Mg3Rh2Au (Cmmm) by r2SCAN -> volume per atom 15 Å^3/atom
Sr₃In₈Sn₃ (Immm) by r2SCAN -> volume per atom 29 Å^3/atom
YHfPt6 (P4/mmm) by r2SCAN -> volume per atom 17 Å^3/atom
Ba₂CaMg (P4mm) by r2SCAN -> volume per atom 49 Å^3/atom
RbPaVO₅ (C2/c) by r2SCAN -> volume per atom 17 Å^3/atom
Ca₃CuSi₃ (C2/m) by r2SCAN -> volume per atom 21 Å^3/atom
La2PdZn3Ge4 (P-4m2) by r2SCAN -> volume per atom 20 Å^3/atom
C₁₀H₄O₂S₂ (P2₁/c) by r2SCAN+rVV10 -> volume per atom 11 Å^3/atom
Y₈Ge₅Te (I4̄) by r2SCAN -> volume per atom 25 Å^3/atom
Cs₂Rh₃O₆ (C2/m) by r2SCAN -> volume per atom 16 Å^3/atom
SrCu₆Ge₂ (P4/mmm) by r2SCAN -> volume per atom 15 Å^3/atom
KCuZrTe₂S (Cmcm) by r2SCAN+rVV10 -> volume per atom 26 Å^3/atom
UPuO₄ (R3̄m) by r2SCAN+U -> volume per atom 13 Å^3/atom
Sc₃Cu₄Ge₂Si₂ (Immm) by r2SCAN -> volume per atom 15 Å^3/atom
Ag2AuF6 (P21/c) by r2SCAN -> volume per atom 15 Å^3/atom
Y₂MgZrO₆ (P2₁/c) by r2SCAN -> volume per atom 12 Å^3/atom
Cs2FeBr4 (P-1) by r2SCAN+U+rVV10 -> volume per atom 37 Å^3/atom
Zr3Au4 (I4/mmm) by r2SCAN -> volume per atom 19 Å^3/atom
YMg₃Zn₈ (P3m1) by r2SCAN -> volume per atom 17 Å^3/atom
Pd4Zn3Si (I4/mmm) by r2SCAN -> volume per atom 14 Å^3/atom
Nb₃Cr₂Mn₇ (R3̄m) by r2SCAN -> volume per atom 15 Å^3/atom
TlMoOI₄ (C2) by r2SCAN+U+rVV10 -> volume per atom 32 Å^3/atom
La₄SnAsSe₂ (P2/m) by r2SCAN+rVV10 -> volume per atom 30 Å^3/atom
CaCuGa₂Al (I4̄m2) by r2SCAN -> volume per atom 18 Å^3/atom